| compound | system | theory | remark | result |
|---|---|---|---|---|
| elementary step CH3N(CH)CH2CH2N(CH3)CH3* + * → CH3N(CH3)CH2CH2NCH3* + CH* on Al-terminated Ni2Al3(10-11) | - | harmonic transition-state theory on optB88-vdW//rev-vdW-DF2 | the same calculation in rev-vdW-DF2 missed its lab check on barriers | log10 of the forward rate constant in s⁻¹ (200 °C) 5.8; log10 of the forward rate constant in s⁻¹ (300 °C) 7.2; log10 of the forward rate constant in s⁻¹ (400 °C) 8.1; log10 of the backward rate constant in s⁻¹ (300 °C, per site at unit coverages) -8.9 |
| conversion of adsorbed CH3NC(CH3)NC and adsorbed oxygen into adsorbed CH2NC(CH3)NC and adsorbed OH on Co(0001) | - | r2SCAN+rVV10//rev-vdW-DF2 | not checked against measurements | reaction energy (each species adsorbed separately) -0.11 eV |
| w-aluminum nitride | substitutional hafnium on the aluminum site, charge 0, spin 1/2, about Cs symmetry, nucleus: N with 4 Al at 1.87 to 1.90 Å, 3.55 Å from the atom with the most spin | HSE06 | - | net p spin on the atom (in its PAW sphere) 0.020 electrons |
| B_ad on the (111) face of Mo | 1.9 B atoms/nm², most stable site | rev-vdW-DF2 | this method missed its lab check on pure metals | adsorption energy (B taken from gaseous BH3 minus 3/2 H2, negative if exothermic) -1.14 eV |
| 3C-SiC (space group F-43m) doped with 1.5×10²¹ cm⁻³ V occupying 3.12% of the Si sites | periodic array of neutral dopants, at the undoped r2SCAN lattice, site symmetry -42m, no spin-orbit coupling | HSE06 on r2SCAN geometries | not checked against measurements; another form is close in energy, and other methods may prefer it | dopant scattering potential for electrons (rms matrix element times cell volume, between states 1.44 Å⁻¹ apart and 0.00 eV from the band edge) 4 eV Å³ |
| SnSSe stacked AbC CaB on a SnSe2 layer, its Se side down and S side up (Se-Sn-S) | sites lettered from the bottom, anions in capitals, strained to a common lattice | LDA | not checked against measurements | energy relative to AbC AbC stacking 96.25 meV per unit cell; interlayer spacing between the facing atomic planes 3.671 Å; electrostatic potential step (vacuum above minus below) -278.9 mV |
| the reaction HCOOH* → HCOO* + H* on Ir(211) precovered with 1.6 hfac per nm² | 1.82 nm² cell, hfac: hexafluoroacetylacetonate | optB88-vdW//rev-vdW-DF2 | the same calculation in rev-vdW-DF2 missed its lab check on clean surfaces' barriers | activation barrier from the adsorbed reactant 0.39 eV; reverse activation barrier from the separately adsorbed products 1.21 eV |
| a-In–Ga–Zn–O with cation ratio In:Ga:Zn = 2:3:1 | O atom (bonded to 1 In, 1 Ga and 1 Zn; 3.02 Å from the defect) at interstitial H (charge +1; as a hydroxyl; nearest metals Zn at 2.3 Å, Zn at 2.4 Å, Ga at 2.4 Å, Ga at 2.5 Å and In at 3.0 Å) | LAK on r2SCAN geometries | such values missed their lab check; a learned potential made the glass | quadrupole coupling C_Q of ¹⁷O 4.17 MHz |
| intermediate in the gas-phase exchange of ligands between Ti(CH3)Cl3 and Al(C2H5)3 to give Ti(C2H5)(CH3)Cl2 and Al(C2H5)2Cl | singlet, with both the old and the new bonds | ωB97X-D3(BJ) | - | entropy at 298 K and 1 bar relative to the separated reactants -204.3 J/(mol K); Ti-Al distance (additional bond between the two reactants) 2.64 Å; Ti-Al Mayer bond order (additional bond between the two reactants) 0.21; Ti-C distance (additional bond between the two reactants) 2.62 Å; Ti-C Mayer bond order (additional bond between the two reactants) 0.33; total Hirshfeld charge on the first reactant's atoms -0.12 e |
| co-substituted layered hexagonal Al0.67Sc0.33N (no buckling allowed) with Ti at a cation fraction of 8.33% and C at an anion fraction of 8.33% | stress-free, one quasi-random Al28Sc16Ti4C4N44 cell | r2SCAN+rVV10 | not checked against measurements | lattice constant a 3.452 Å; lattice constant c 4.315 Å |
| hydroxylated anatase TiO2(001), with 4.7 terminal OH per nm² | Br atom (in Br3Ti; bonded to Ti; one of 2 alike) of the adsorbed product of the step O-H* + TiBr4 → O-TiBr3* + HBr, coverage 0.78 per nm² | HSE06 ΔSCF on r2SCAN+rVV10 geometries | not checked against measurements; the real surface's full reconstruction is left out; the product may have lower forms | core-level Br 3d5/2 binding-energy shift (relative to Br bonded to Ti in gaseous TiBr4) -2.03 eV |
| β-Mo2N (001), clean surface | etch step CF4(g) → CF3 (on 3 Mo) + F (on 1 Mo) (CF4 breaking its C-F bond), 1.44 nm² cell | transition-state theory on RPBE//r2SCAN+rVV10 | not checked against measurements; its electronic state is in doubt; r2SCAN+rVV10's magnetism here may be an artefact; the surface is metastable, as it has a lower form | log10 of the rate of crossing the barrier in s⁻¹ (from the gas at 1 Torr, per free site, 25 °C) -17.5; log10 of the rate of crossing the barrier in s⁻¹ (from the gas at 1 Torr, per free site, 250 °C) -8.5; log10 of the rate of crossing the barrier in s⁻¹ (from the gas at 1 Torr, per free site, 600 °C) -3.5 |
| aminated monoclinic HfO2(001), with 3.8 bridging NH2 and 3.8 bridging OH per nm² | C atom (in C6O6W; bonded to O and W; C-O 1.15 Å, C-W 2.05 Å; one of 4 alike) of reacted W(CO)6 (turned into C6H2NO6W (with NH2 from the slab, on Hf)), coverage 0.95 per nm² | HSE06 ΔSCF on r2SCAN+rVV10 geometries | its lab check passed, but had no case like this; the surface is metastable, as it has a lower form; other products may be lower | core-level C 1s binding energy (from the vacuum level of the adsorbate-free surface, calibrated to one measured line) 291.68 eV |
| clean GaAs(110) slab | N atom (in C6H18N3Ti; bonded to 2 C and Ti, and to Ga of the surface) of the adsorbed product of the step Ti(NMe2)4 → Ti(NMe2)3* + NMe2*, coverage 0.74 per nm² | PBEsol ΔSCF on r2SCAN+rVV10 geometries | its lab check passed, but had no case like this; the product may have lower forms | core-level N 1s binding energy (from the vacuum level of the adsorbate-free surface, calibrated to one measured line) 403.85 eV |
| amorphous Ta2O5 with 4.7 OH groups/nm² | Cl atom (in Cl4Ta; bonded to Ta; accepting an H bond from O; one of 4 alike) of the adsorbed product of the step O-H* + TaCl5 → O-TaCl4* + HCl, coverage 0.79 per nm² | PBEsol ΔSCF on r2SCAN+rVV10 geometries | not checked against measurements; one small patch, and a learned potential made the glass; the surface is metastable, as it has a lower form; the product may have lower forms | core-level Cl 2p3/2 binding-energy shift (relative to Cl bonded to Ta in gaseous TaCl5, a mean over 5 such atoms) -2.30 eV |
| a-In–Ga–Zn–O with cation ratio In:Ga:Zn = 1:2:1 | O atom (bonded to 2 In, 1 Ga and 1 Zn; 2.23 Å from the defect) at interstitial H (charge -1; as a hydroxyl; nearest metals Zn at 2.2 Å, Ga at 2.2 Å, In at 2.7 Å, Zn at 2.8 Å and Ga at 3.1 Å) | r2SCAN | not checked against measurements; a learned potential made the glass; metals trap two of the electrons, and in HSE06 such forms are almost never as stable as charge +1; without the cell's charged background, about 0.2 eV higher per unit of positive charge; with the core hole its sign may differ | initial-state O 1s binding-energy shift (relative to its element's mean in the defect-free film) -0.35 eV; initial-state O 1s binding-energy shift (relative to the same atom without the defect) -0.10 eV |